GeHfO4 (F-43m) by PBEsol (remark: doubtful) → directionally averaged hole effective mass (harmonic mean) 2.587 m_e
Al₃As₂Sb (P3m1) by PBEsol → directionally averaged hole effective mass (harmonic mean) 0.227 m_e, modulus of rigidity (Hill average) 34.93 GPa, Young's modulus (Voigt–Reuss–Hill average) 88.76 GPa, elastic stiffness constant C11 116.8 GPa, elastic stiffness constant C12 40.48 GPa
Ba2Sr2MoRuO8 (Amm2), +2% biaxial strain in the (001) plane, other dimensions held by PBE (remark: doubtful: the gap is so narrow that the bands may be inverted) → directionally averaged hole effective mass (harmonic mean) 2.103 m_e
NiAs-type BaO (P6₃/mmc), [11̄00] axis strained uniaxially by -2.4% by LDA (remark: doubtful) → directionally averaged hole effective mass (harmonic mean) 0.905 m_e
Sr2HfSnO6 (P4/mmm), at 6 GPa by PBEsol (remark: doubtful) → directionally averaged hole effective mass (harmonic mean) 1.274 m_e
ordered Ga₀.₅Al₀.₅As (Cm) by PBEsol → directionally averaged hole effective mass (harmonic mean) 0.176 m_e
Na₂SiO₃ (Cmc2₁), (010) in-plane biaxial strain of +2.4% by PBEsol (remark: doubtful) → directionally averaged hole effective mass (harmonic mean) 3.245 m_e
ordered ZnTe₀.₂₅S₀.₂₅Se₀.₅ (P3m1), (0001) in-plane biaxial strain of -1% by r2SCAN → directionally averaged hole effective mass (harmonic mean) 0.322 m_e, strain energy Es 1.925 meV atom⁻¹, mean biaxial stress (tension positive) -1.297 GPa
ordered Sn₀.₂₅Si₀.₇₅O₂ (P2/m), [001] axis strained uniaxially by -0.75% by vdW-DF → directionally averaged hole effective mass (harmonic mean) 1.387 m_e
ZnPtF₆ (R3̄), [112̄0] axis strained uniaxially by +0.5% by PBEsol (remark: doubtful) → directionally averaged hole effective mass (harmonic mean) 3.191 m_e
SnCSi₂O₈ (C2), (001) in-plane biaxial strain of -1.5% by SCAN (remark: doubtful) → directionally averaged hole effective mass (harmonic mean) 3.572 m_e
hexagonal InGaO3 (P63/mmc), -1.5% biaxial strain in the (11-20) plane by GLLB-SC (remark: doubtful) → directionally averaged hole effective mass (harmonic mean) 1.677 m_e
ScTaO₄ (P2₁), [100] axis strained uniaxially by +1% by PBE (remark: doubtful) → directionally averaged hole effective mass (harmonic mean) 3.040 m_e
ZrCoP (F4̄3m) by LDA → directionally averaged hole effective mass (harmonic mean) 1.197 m_e, modulus of rigidity (Hill average) 95.83 GPa, Young's modulus (Voigt–Reuss–Hill average) 247.0 GPa, elastic stiffness constant C11 340.6 GPa, elastic stiffness constant C12 121.8 GPa
AuBr (P4₂/ncm), (001) in-plane biaxial strain of -1.2% by r²SCAN+D3(BJ) (remark: doubtful) → directionally averaged hole effective mass (harmonic mean) 0.713 m_e
MgZr₂O₅ (Cmcm) by LAK (remark: doubtful) → directionally averaged hole effective mass (harmonic mean) 1.341 m_e